Compound	Symmetry	System	Theory	Result	measured
Pt4Pd	C2/m, no. 12	substitutional nickel impurity at the platinum site (Ni_Pt) (next to 2 Pd and 10 Pt), 12.5% Ni doping, in-plane biaxial strain of +0.5%, (001) orientation (pseudocubic {311})	DFT-PBEsol	lattice parameter a 9.217 angstrom; unit-cell edge length b 2.777 angstrom; length of lattice vector c 6.697 angstrom; average nearest-neighbor distance at the 12-coordinate dopant site 2.731 angstrom; change in cell volume per atom -1.842 %	-
alpha-MoTe2	-	substitutional arsenic impurity at the tellurium site (As_Te), 1-in-16 replacement	rev-vdW-DF2	lattice parameter a 3.532 angstrom; length of lattice vector c 13.76 angstrom; average nearest-neighbor distance at the 3-coordinate dopant site 2.548 angstrom; change in cell volume per atom -2.170 %	-
Sc2InN3	P-3m1, no. 164	-	DFT-PBE	lattice parameter a 3.251 angstrom; length of lattice vector c 7.860 angstrom	-
L21 Co2FeSi	-	substitutional germanium impurity at the silicon site (Ge_Si), Ge doping level: 12.5%	DFT-PBE	lattice parameter a 5.641 angstrom; average nearest-neighbor distance at the 8-coordinate dopant site 2.473 angstrom; change in cell volume per atom 0.790 %	-
Ga5PAs4	Cm	Se substituting for As (site 1 of 4), 1 in 20	DFT (r2SCAN)	lattice parameter a 13.22 angstrom; unit-cell edge length b 3.995 angstrom; length of lattice vector c 9.764 angstrom; average nearest-neighbor distance at the 4-coordinate dopant site 2.558 angstrom; change in cell volume per atom 1.118 %	-
rock-salt KCl	Fm-3m	-	DFT-PBE	lattice parameter a 6.383 angstrom	a = 6.293 Å (sylvite, rock salt, 298 K, X-ray diffraction)
Ga8Se5S3	P3m1	Si substituting for Ga (site 5 of 8), 12.5% Si	PBE+D3(BJ)	lattice parameter a 3.704 angstrom; length of lattice vector c 31.06 angstrom; average nearest-neighbor distance at the 4-coordinate dopant site 2.398 angstrom; change in cell volume per atom -0.971 %	-
vacancy-ordered double perovskite Cs2TiCl6	-	-	DFT-PBEsol	lattice parameter a 10.16 angstrom; density ρ 3.335 g/cm3; avg. NN distance rNN 2.621 angstrom; minimum interatomic distance 2.342 angstrom	a = 10.22 Å (K2PtCl6 type), density = 3.28 g/cm³ (298 K)
Nb2WMoS8	P3m1	Ta substituting for Nb (site 1 of 2), 16.7% Ta	PBE+D3(BJ)	lattice parameter a 3.225 angstrom; average nearest-neighbor distance at the 6-coordinate dopant site 2.448 angstrom; change in cell volume per atom 0.103 %	-
Ga2PAs	Cm	-	DFT (r2SCAN)	lattice parameter a 13.03 angstrom; unit-cell edge length b 3.930 angstrom; length of lattice vector c 6.807 angstrom; angle β between the conventional lattice vectors a and c 100.0 degrees	-
LiScS2	R-3m	P substituting for S, 1 in 14	DFT-PBE	lattice parameter a 3.702 angstrom; length of lattice vector c 18.22 angstrom; average nearest-neighbor distance at the 6-coordinate dopant site 2.621 angstrom; change in cell volume per atom 0.139 %	-
HfTa2Nb4N7	C2/m, no. 12	-	DFT-PBE	lattice parameter a 10.34 angstrom; unit-cell edge length b 3.094 angstrom; length of lattice vector c 9.629 angstrom	-
Ga5AlAs6	R3	-	DFT-PBE	lattice parameter a 7.011 angstrom; length of lattice vector c 20.01 angstrom	-
zinc-blende InSb	F-43m	-	DFT-PBE	lattice parameter a 6.639 angstrom	a = 6.48 Å (300 K)
Ge	P43212	-	DFT-PBE	lattice parameter a 6.016 angstrom; length of lattice vector c 7.162 angstrom; density ρ 5.583 g/cm3; avg. NN distance rNN 2.521 angstrom; smallest separation between two non-hydrogen atoms 2.521 angstrom	a = 5.93, c = 6.98 Å (γ, tP12, metastable, decompressed from β-Ge), density = 5880 kg/m³ (γ, tP12, metastable, decompressed from high pressure)
GeSi2N4	Cc, no. 9	substitutional gallium impurity at the germanium site (Ga_Ge), 1-in-4 replacement	DFT-PBE	lattice parameter a 6.582 angstrom; unit-cell edge length b 9.425 angstrom; length of lattice vector c 5.729 angstrom; average nearest-neighbor distance at the 4-coordinate dopant site 1.907 angstrom; change in cell volume per atom 0.813 %	-